Within DFT (r2SCAN), a V_Zn⁰ center (5-fold site) in tetragonal Ba2MgZn3Al4 (No. 115) (30-atom host supercell, chemical potentials taken from the elemental phases) is found to have an E_form of 1.4 eV.

Within hybrid DFT (HSE06), a Cu_Ta center in trigonal TaB2 (No. 164) (1-in-18 replacement) is found to have an electronic DOS in a window of about ±0.4 eV centered on the Fermi energy of 0.243 states/eV per atom.

A V_In⁰ center (site 3 of 3) in cubic Au4In7Bi (No. 215) (24-atom host supercell, chemical potentials taken from the elemental phases) was studied in hybrid DFT (HSE06) (remark: doubtful: it includes the strain energy of another functional's geometry), where its E_form equals 1.1 eV.

Within r2SCAN+SOC, a W_Ta center in orthorhombic TaFeSi (No. 62) (1-in-8 replacement) (remark: doubtful: it includes the strain energy of another functional's geometry) is found to have a substitutional energy of 0.9 eV.

Within r2SCAN+D3(BJ), a V_Zn⁰ center in tetragonal BeZnSe2 (No. 115) (32-site supercell) (remark: doubtful: the moment doesn't fit the electron count, so bands are partly filled on this k-mesh) is found to have a total magnetic moment per cell of 1.556 Bohr magnetons and a max. atomic spin moment ms of 0.176 Bohr magnetons.

Within DFT-PBEsol, FeTaNbS6 (P1) (remark: doubtful: it includes the strain energy of another functional's geometry) is found to have a mixing enthalpy with respect to Cm FeTa2S6 and Cm FeNb2S6 of -0.343 meV per atom.

The (010) facet of monoclinic Sr2Ag2Ge (No. 15) (d_slab = 6.0 Å) was studied in DFT-PBEsol, where its electronic DOS in a window of about ±0.2 eV centered on the Fermi energy equals 0.740 states/eV per atom.

A V_Sn⁰ center (site 6 of 6) in monoclinic CdSn6ZnO8 (No. 6) (32-site supercell) was studied in OFR2, where its electronic DOS in a window of about ±0.4 eV centered on the Fermi energy equals 0.142 states/eV per atom.

A Te_Zn⁰ center in tetragonal KLiZnTe2 (No. 119) (25-atom host supercell, chemical potentials taken from the elemental phases) was studied in r2SCAN+D3(BJ), where its E_form equals 2.5 eV.

Within DFT-PBEsol, a Sb_Te center (6-fold site) in orthorhombic BaCaMnTe3 (No. 63) (1-in-18 replacement) (remark: not the ground state) is found to have a total magnetic moment per cell of 29 Bohr magnetons and a max. atomic spin moment ms of 4.181 Bohr magnetons.

An Ag_Ir center (next to 2 Fe, 8 Ir and 2 Pt) in tetragonal FeIr6Pt (No. 123) (1-in-24 replacement) was studied in mBEEF, where its electronic DOS in a window of about ±0.4 eV centered on the Fermi energy equals 1.039 states/eV per atom, its electron spin polarization in an energy window around EF equals 14.44 %, its total magnetic moment per cell equals 12.7 Bohr magnetons and its max. atomic spin moment ms equals 3.236 Bohr magnetons.

tetragonal CrMn2Pt (No. 123) was studied in PET-OMat-S (machine-learned potential), where its elastic constant C44 equals 135.2 GPa and its Voigt-Reuss-Hill Poisson ratio ν_VRH equals 0.158.